Calculated properties

| Crystal | Space group | Functional | Result |
|---|---|---|---|
| ScCsGeS3 | P21/m, #11 | r2SCAN+rVV10 | electron occupation of the 3p subshell per sulfur atom 4.8; S 3p-band center vs. VBM (occupied states) -2.80 eV |
| Sr2MnSnO6 | P4/mmm | r2SCAN+U | electron occupation of the 2p subshell per oxygen atom 5.2; O 2p-band center vs. VBM (occupied states) -2.20 eV |
| Li4MnGeO6 | C2 | r2SCAN+U | electron occupation of the 3d subshell per manganese atom 4.8; Mn 3d-band center vs. VBM (occupied states) -3.41 eV; electron occupation of the 4s subshell per germanium atom 0.6; Ge 4s-band center vs. VBM (occupied states) -6.97 eV; electron occupation of the 4p subshell per germanium atom 0.9; Ge 4p-band center vs. VBM (occupied states) -4.26 eV |
| BaAg<sub>2</sub>SnSe<sub>4</sub> | I222 | r2SCAN+rVV10 | electron occupation of the 4d subshell per silver atom 9.8; Ag 4d-band center vs. VBM (occupied states) -4.37 eV; electron occupation of the 5p subshell per barium atom 6.0; Ba 5p-band center vs. VBM (occupied states) -13.82 eV; electron occupation of the 5s subshell per tin atom 1.3; Sn 5s-band center vs. VBM (occupied states) -9.23 eV |
| La<sub>6</sub>CuAg | I4/mmm | r²SCAN | electron occupation of the 5d subshell per lanthanum atom 2.3; centre of gravity of the occupied La 5d states with respect to the Fermi energy -1.09 eV; electron occupation of the 4f subshell per lanthanum atom 0.1; centre of gravity of the occupied La 4f states with respect to the Fermi energy -0.82 eV; electron occupation of the 3d subshell per copper atom 9.7; centre of gravity of the occupied Cu 3d states with respect to the Fermi energy -2.81 eV |
| Nb2Ni2Pd | P4/mbm | r²SCAN | electron occupation of the 4d subshell per niobium atom 4.3; centre of gravity of the occupied Nb 4d states with respect to the Fermi energy -2.83 eV; electron occupation of the 3d subshell per nickel atom 8.7; centre of gravity of the occupied Ni 3d states with respect to the Fermi energy -2.79 eV; electron occupation of the 4d subshell per palladium atom 9.2; centre of gravity of the occupied Pd 4d states with respect to the Fermi energy -3.67 eV |
| LaPtP | P6<sub>3</sub>/mmc | r²SCAN | electron occupation of the 5d subshell per lanthanum atom 2.0; centre of gravity of the occupied La 5d states with respect to the Fermi energy -3.33 eV; electron occupation of the 4f subshell per lanthanum atom 0.2; centre of gravity of the occupied La 4f states with respect to the Fermi energy -2.34 eV; electron occupation of the 5d subshell per platinum atom 8.9; centre of gravity of the occupied Pt 5d states with respect to the Fermi energy -3.88 eV |
| HfVO<sub>4</sub> | P2/c | r2SCAN+U | electron occupation of the 5d subshell per hafnium atom 1.6; Hf 5d-band center vs. VBM (occupied states) -4.99 eV; electron occupation of the 3d subshell per vanadium atom 2.9; V 3d-band center vs. VBM (occupied states) -3.71 eV; electron occupation of the 2p subshell per oxygen atom 4.9; O 2p-band center vs. VBM (occupied states) -4.05 eV |
| Zr5Sb3As | P63/mcm | r²SCAN | electron occupation of the 4d subshell per zirconium atom 3.3; centre of gravity of the occupied Zr 4d states with respect to the Fermi energy -2.52 eV; electron occupation of the 5s subshell per antimony atom 1.5; centre of gravity of the occupied Sb 5s states with respect to the Fermi energy -10.59 eV; electron occupation of the 5p subshell per antimony atom 3.5; centre of gravity of the occupied Sb 5p states with respect to the Fermi energy -4.00 eV |
| Y<sub>8</sub>Pd<sub>24</sub>Al | Pm-3m | r²SCAN | electron occupation of the 4d subshell per yttrium atom 1.9; centre of gravity of the occupied Y 4d states with respect to the Fermi energy -2.79 eV; electron occupation of the 4d subshell per palladium atom 9.3; centre of gravity of the occupied Pd 4d states with respect to the Fermi energy -2.75 eV; electron occupation of the 3p subshell per aluminum atom 2.1; centre of gravity of the occupied Al 3p states with respect to the Fermi energy -3.33 eV |
| Ca<sub>6</sub>SbSe<sub>4</sub> | Cmcm | r2SCAN+rVV10 | electron occupation of the 5s subshell per antimony atom 1.8; centre of gravity of the occupied Sb 5s states with respect to the Fermi energy -9.40 eV; electron occupation of the 5p subshell per antimony atom 5.0; centre of gravity of the occupied Sb 5p states with respect to the Fermi energy -2.48 eV; electron occupation of the 4p subshell per selenium atom 5.4; centre of gravity of the occupied Se 4p states with respect to the Fermi energy -4.26 eV |
| MgZnNiF<sub>6</sub> | P-31c | r2SCAN+U | electron occupation of the 3d subshell per zinc atom 10; Zn 3d-band center vs. VBM (occupied states) -3.04 eV; electron occupation of the 3d subshell per nickel atom 8.1; Ni 3d-band center vs. VBM (occupied states) -1.45 eV; electron occupation of the 2p subshell per fluorine atom 5.8; F 2p-band center vs. VBM (occupied states) -2.80 eV |
| CuMnSe<sub>4</sub> | P2<sub>1</sub>/c | r²SCAN | electron occupation of the 3d subshell per copper atom 9.7; centre of gravity of the occupied Cu 3d states with respect to the Fermi energy -2.44 eV; electron occupation of the 3d subshell per manganese atom 5.3; centre of gravity of the occupied Mn 3d states with respect to the Fermi energy -3.46 eV; electron occupation of the 4p subshell per selenium atom 4.5; centre of gravity of the occupied Se 4p states with respect to the Fermi energy -3.83 eV |
| CaFeGaO<sub>4</sub> | Cmcm | r2SCAN+U | electron occupation of the 3d subshell per iron atom 5.7; Fe 3d-band center vs. VBM (occupied states) -5.03 eV; electron occupation of the 4s subshell per gallium atom 0.5; Ga 4s-band center vs. VBM (occupied states) -5.21 eV; electron occupation of the 4p subshell per gallium atom 0.8; Ga 4p-band center vs. VBM (occupied states) -3.18 eV |
| HfTaC<sub>2</sub> | P4/mmm | r²SCAN | electron occupation of the 5d subshell per hafnium atom 2.9; electron occupation of the 5d subshell per tantalum atom 3.6; electron occupation of the 2p subshell per carbon atom 3.4; centre of gravity of the occupied C 2p states with respect to the Fermi energy -4.20 eV |
| Sc<sub>5</sub>CP<sub>2</sub> | Pbam | r²SCAN | electron occupation of the 3d subshell per scandium atom 1.9; centre of gravity of the occupied Sc 3d states with respect to the Fermi energy -2.09 eV; electron occupation of the 2p subshell per carbon atom 3.4; centre of gravity of the occupied C 2p states with respect to the Fermi energy -2.66 eV; electron occupation of the 3p subshell per phosphorus atom 4.1; centre of gravity of the occupied P 3p states with respect to the Fermi energy -3.74 eV |
| BaEuCu<sub>2</sub>Te<sub>2</sub>F<sub>2</sub> | P4mm | r²SCAN | electron occupation of the 3d subshell per copper atom 9.8; Cu 3d-band center vs. VBM (occupied states) -3.13 eV; electron occupation of the 5s subshell per tellurium atom 1.7; Te 5s-band center vs. VBM (occupied states) -12.43 eV; electron occupation of the 5p subshell per tellurium atom 4.9; Te 5p-band center vs. VBM (occupied states) -4.00 eV |
| Zn2Ga3Sn | Cmcm | r²SCAN | electron occupation of the 5s subshell per tin atom 1.6; centre of gravity of the occupied Sn 5s states with respect to the Fermi energy -6.69 eV; electron occupation of the 5p subshell per tin atom 2.6; centre of gravity of the occupied Sn 5p states with respect to the Fermi energy -3.46 eV |
| Bi<sub>2</sub>Sn<sub>3</sub>Te<sub>6</sub> | R-3m | r2SCAN+rVV10 | electron occupation of the 6s subshell per bismuth atom 2.0; Bi 6s-band center vs. VBM (occupied states) -11.30 eV; electron occupation of the 6p subshell per bismuth atom 2.6; electron occupation of the 5s subshell per tin atom 1.9; Sn 5s-band center vs. VBM (occupied states) -6.32 eV; electron occupation of the 5p subshell per tin atom 2.0 |
| La<sub>2</sub>Cu<sub>7</sub>Zn<sub>3</sub> | P2/m | r²SCAN | electron occupation of the 3d subshell per zinc atom 10; centre of gravity of the occupied Zn 3d states with respect to the Fermi energy -7.38 eV |
| C13H13IO4S | P-1 | r2SCAN+rVV10 | electron occupation of the 2p subshell per carbon atom 2.7; C 2p-band center vs. VBM (occupied states) -5.17 eV; electron occupation of the 1s subshell per hydrogen atom 0.7; H 1s-band center vs. VBM (occupied states) -5.63 eV; electron occupation of the 2p subshell per oxygen atom 4.5; O 2p-band center vs. VBM (occupied states) -4.24 eV |
| Mn<sub>2</sub>Rh | Cmcm | r²SCAN | electron occupation of the 3d subshell per manganese atom 5.5; centre of gravity of the occupied Mn 3d states with respect to the Fermi energy -3.24 eV; electron occupation of the 4d subshell per rhodium atom 8.5; centre of gravity of the occupied Rh 4d states with respect to the Fermi energy -2.67 eV |
| LiCdTeI | R3m | r2SCAN+rVV10 | electron occupation of the 5p subshell per iodine atom 5.7; I 5p-band center vs. VBM (occupied states) -2.57 eV |
| NbMo5 | Cmmm | r²SCAN | electron occupation of the 4d subshell per niobium atom 4.1; centre of gravity of the occupied Nb 4d states with respect to the Fermi energy -2.61 eV; electron occupation of the 4d subshell per molybdenum atom 5.2; centre of gravity of the occupied Mo 4d states with respect to the Fermi energy -2.73 eV |
| Sc<sub>2</sub>MgIn<sub>5</sub> | Amm2 | r²SCAN | electron occupation of the 3d subshell per scandium atom 2.0; centre of gravity of the occupied Sc 3d states with respect to the Fermi energy -1.67 eV; electron occupation of the 5s subshell per indium atom 1.2; centre of gravity of the occupied In 5s states with respect to the Fermi energy -5.71 eV; electron occupation of the 5p subshell per indium atom 2.3; centre of gravity of the occupied In 5p states with respect to the Fermi energy -3.29 eV |
| TlMn<sub>2</sub>O<sub>4</sub> | C2/c | r2SCAN+U | electron occupation of the 6s subshell per thallium atom 0.9; centre of gravity of the occupied Tl 6s states with respect to the Fermi energy -6.59 eV; electron occupation of the 6p subshell per thallium atom 0.8; centre of gravity of the occupied Tl 6p states with respect to the Fermi energy -4.81 eV; electron occupation of the 3d subshell per manganese atom 5.0; centre of gravity of the occupied Mn 3d states with respect to the Fermi energy -3.80 eV |
| Ta<sub>2</sub>WS<sub>6</sub> | C2/m | r2SCAN+rVV10 | electron occupation of the 5d subshell per tantalum atom 3.7; electron occupation of the 5d subshell per tungsten atom 5.0; centre of gravity of the occupied W 5d states with respect to the Fermi energy -3.35 eV; electron occupation of the 3p subshell per sulfur atom 4.4; centre of gravity of the occupied S 3p states with respect to the Fermi energy -3.70 eV |
| SrLaSn<sub>2</sub> | P4/mmm | r²SCAN | electron occupation of the 5d subshell per lanthanum atom 2.1; centre of gravity of the occupied La 5d states with respect to the Fermi energy -2.17 eV; electron occupation of the 4f subshell per lanthanum atom 0.2; centre of gravity of the occupied La 4f states with respect to the Fermi energy -1.18 eV; electron occupation of the 5s subshell per tin atom 1.6; centre of gravity of the occupied Sn 5s states with respect to the Fermi energy -7.10 eV |
| LaThN<sub>2</sub>I | P2<sub>1</sub>/m | r2SCAN+rVV10 | electron occupation of the 5d subshell per lanthanum atom 1.6; La 5d-band center vs. VBM (occupied states) -2.14 eV; electron occupation of the 4f subshell per lanthanum atom 0.2; La 4f-band center vs. VBM (occupied states) -1.16 eV; electron occupation of the 6d subshell per thorium atom 2.0; Th 6d-band center vs. VBM (occupied states) -2.55 eV |
| Ba<sub>2</sub>Fe<sub>2</sub>Ti<sub>4</sub>O<sub>13</sub> | C2/m | r2SCAN+U | electron occupation of the 2p subshell per oxygen atom 5.0; O 2p-band center vs. VBM (occupied states) -2.32 eV |
| Y2Si3 | Cmcm | r²SCAN | electron occupation of the 4d subshell per yttrium atom 2.3; centre of gravity of the occupied Y 4d states with respect to the Fermi energy -2.50 eV; electron occupation of the 3p subshell per silicon atom 2.9; centre of gravity of the occupied Si 3p states with respect to the Fermi energy -4.05 eV |
| Ta<sub>2</sub>MoTe<sub>6</sub> | Cm | r2SCAN+rVV10 | electron occupation of the 5p subshell per tellurium atom 4.2; centre of gravity of the occupied Te 5p states with respect to the Fermi energy -2.88 eV |